We ran PET-MAD-S 1.6 (machine-learned potential) on monoclinic PbSn2Ca3Se6 (No. 12) and found that its highest Γ-point phonon frequency of the simulation cell is 178.5 1/cm and its mixing enthalpy with respect to P4/mmm CaPbSe2 and P4/mmm CaSnSe2 is 1.543 meV per atom.

When Co2Pt (P-3m1) is calculated with r2SCAN (remark: doubtful: the result may have an error that comes from the set-up or the analysis), the highest Γ-point phonon frequency of the simulation cell is 291.3 1/cm.

We ran SevenNet-l3i5 (machine-learned potential) on monoclinic Al2Ni2Co4Nb3Ti (No. 8) and found that its highest Γ-point phonon frequency of the simulation cell is 382.8 1/cm.

We ran PET-OMAD-S (machine-learned potential) on tetragonal AgBSe2 (No. 122) and found that its highest Γ-point phonon frequency of the simulation cell is 572.0 1/cm.